First-principles data

PBEsol at r²SCAN's lattice gives Mg on Si's site next to P on Si's site in α-quartz SiO2 [P3221] (charge -1, C1 symmetry, local vibrational mode: the 2nd highest of 2, mainly a stretch of O-P, in a phonon gap) (remark: its lab check passed, but had no case like this) a harmonic vibrational frequency of 996 1/cm.

rev-vdW-DF2 predicts that the band of the rock of PH2 bonded to Si (one mode per cell) at the reacting site after the step PH3(g) → PH2* + H* (at the two atoms of one dimer (bare Si and bare Ge)) on clean Si(001)-2×1 (2.4 nm² cell) (remark: the product may have lower forms) has a harmonic frequency of 671 1/cm.